Task: estimate the rev-vdW-DF2//r2SCAN+rVV10 result for the reaction Al(hfac)* + 2 F* → Al vacancy + AlF2(hfac)(g) at a top Al atom (originally bonded to 3 O and 3 F) on F-terminated α-Al2O3(0001) (15.3 F/nm²) (periodic surface cell, 1.37 nm² in area) (remark: not checked against measurements; a state may be metastable).
Answer: E_des(etch product) 1.45 eV

Q: What does r2SCAN+rVV10 give for the reaction Zr(CH3)3* + F* → Zr vacancy + ZrF(CH3)3(g) at a top Zr atom (originally bonded to 6 F) on (100)-oriented β-ZrF4 surface (periodic surface cell, 1.54 nm² in area) (remark: not checked against measurements)?
A: The E_des(etch product) is 2.72 eV.

Q: What does RPBE//r2SCAN+rVV10 give for the reaction HfCl3* + F* → Hf vacancy + HfFCl3(g) at a top Hf atom (originally bonded to 5 F and 1 O) on amorphous HfO2 with 6.7 F per nm² (1.19 nm² cell) (remark: not checked against measurements; a state may be metastable; one patch of a glass that a learned potential made; the surface is metastable, as it has a lower form)?
A: The E_des(etch product) is 1.03 eV.

Q: What does HSE06-D3(BJ)//r2SCAN+rVV10 give for the reaction Ni(NH2)* + Cl* → Ni vacancy + NiCl(NH2)(g) at a top Ni atom (originally bonded to 5 Cl) on NiCl2(10-14) slab (periodic surface cell, 1.44 nm² in area) (remark: not checked against measurements)?
A: The E_des(etch product) is 3.55 eV.